Computed values

compound & symmetry & system & method & remark & surface energy σ [J/m2] & observed \\
\hline
Ba2N2At & C2/c & (010) surface, 6.6 Å film & PET-MAD-S 1.6 (machine-learned potential) & - & 0.43 & - \\
InZnZr2(110) surface & Pmmm, orthorhombic & 9.9 Å film & vdW-DF2 & doubtful: it includes the strain energy of another functional's geometry & 1.06 & - \\
Ti4MgN5(001) surface & Immm, orthorhombic & 22.4 Å film & BEEF-vdW & doubtful: it includes the strain energy of another functional's geometry & 2.86 & - \\
cobalt(0001) surface & R-3m, rhombohedral & 6.7 Å film & DFT-r2SCAN & - & 2.29 & Co (Fm-3m): mean surface energy = 2.282 J/m² (high temperature, near melting point) \\
PdTa2(010) surface & Fmmm, orthorhombic & 12.8 Å film & DFT-r2SCAN & - & 2.50 & - \\
Pt4Pd3Sb & I4/mmm & (100) surface, 7.9 Å film & HSE12s & doubtful: it includes the strain energy of another functional's geometry & 1.52 & - \\
Zn2MgN2(10-11) surface & P-3m1, trigonal & 10.2 Å film & PBEsol+D3 & doubtful: it includes the strain energy of another functional's geometry & 1.78 & - \\
Al3CoRu2(100) surface & P4/nmm, tetragonal & 10.4 Å film & DFT-HSE06 & doubtful: it includes the strain energy of another functional's geometry & 2.57 & - \\